Simulation summary

formula; system; functional; remark; result
bare NiSi(010), in the setting Pnma, whose b is the shortest axis; "surface Ni atom (bonded to 4 Si, and to S of the adsorbate; 0.2 Å above the adsorbate-free surface's top heavy atom; one of 2 alike) beside intact adsorbed H2S, coverage 0.89 per nm²"; r2SCAN ΔSCF on r2SCAN+rVV10 geometries; "its lab check passed, but had no case like this; the thin slab distorts; the surface is metastable, as it has a lower form; its calibration, in a metal, may not carry over; at best metastable, as a reacted form is lower; a bond of the surface opens"; binding energy of the Ni 2p3/2 photoemission line (zero at the Fermi level, calibrated using one measured line) 852.96 eV
NH3-covered Ru(0001); 1.02 nm² surface supercell; rev-vdW-DF2; -; "work function at a coverage of 1.0 per nm² 4.46 eV; mean Bader partial charge summed over each adsorbate, at 1.0 adsorbates per square nanometer 0.13 e; work function at a coverage of 2.0 per nm² 3.79 eV; mean Bader partial charge summed over each adsorbate, at 2.0 adsorbates per square nanometer 0.11 e; work function at a coverage of 2.9 per nm² 3.31 eV; mean Bader partial charge summed over each adsorbate, at 2.9 adsorbates per square nanometer 0.08 e"
gaseous Cu(CNMe); name: (methyl isocyanide)copper; ωB97M-V without VV10//ωB97X-D3(BJ); -; molecular dipole moment 7.81 D
inward O diffusion at Cu(111); O areal density 2.0 nm⁻², from the energetically preferred site in the top 2.15 Å to that 2.15–4.3 Å below the surface; BEEF-vdW + harmonic transition-state theory on rescaled rev-vdW-DF2 geometries and vibrations; -; "lg(k/s⁻¹) at 200 °C 1.5; lg(k/s⁻¹) at 300 °C 3.4; lg(k/s⁻¹) at 400 °C 4.8"
an adlayer of atomic O on Al/Sc-terminated Al3Sc(111); 1.16 nm² cell; RPBE//rev-vdW-DF2; "not checked against measurements; may be far too high, as forms that rebuild the surface were set aside"; adlayer formation energy per adsorbate at 14.6/nm², with gas-phase O2 as the reference state -4.18 eV
hydroxylated α-cristobalite SiO2(101) (4.9 single silanols/nm²); "reaction O-[C3H9Si]* + Ru(EtCp)2 → O-Ru(EtCp)* + [C3H9Si]EtCp (Ru(EtCp)2 = bis(ethylcyclopentadienyl)ruthenium) at a full inhibitor layer of (dimethylamino)trimethylsilane (bound by SiMe3(NMe2) + H* → SiC3H9* + C2H7N; 2.5 per nm²), less one molecule per cell,, 1.63 nm² surface unit cell"; optB88-vdW//r2SCAN+rVV10; "not checked against measurements; the separated products may be too high"; ΔE_rxn (separated reactants → separated products) 3.23 eV
self-standing TiO2(001) film of 6 cationic layers derived from the bulk brookite structure; orientation given for a 9.2 × 5.4 × 5.1 Å bulk cell, top and bottom each with 1 × (O exchanged for 2 F) per 50 Å²; one-shot HSE06 on r2SCAN+rVV10 orbitals and geometries; "not checked against measurements; one-shot gaps come out too wide in this compound; the k-mesh can miss a band edge"; χ (bulk CBM, two-surface average) 4.23 eV
short-circuited W(110)/Hf0.5Zr0.5O2(001)/W(110) capacitor with a polar Pca2_1 film; 8 cation layers, chemically ordered alloy, body-centered cubic W strained into lattice match with the film, sharp-interface monodomain model, P relative to Fm-3m fluorite, top-interface O excess of 1/2 per terminating cation, polarized from top to bottom; TASK on r2SCAN+rVV10 geometries; the same calculation in HSE06 missed its lab check; "n-type SBH (polarization away from the interface) 2.07 eV; φ_Bn at the interface where P points from the film into the electrode 2.27 eV; φ_Bp at the interface where P points from the electrode into the film 3.27 eV; hole Schottky barrier height with polarization pointing toward the interface 3.07 eV"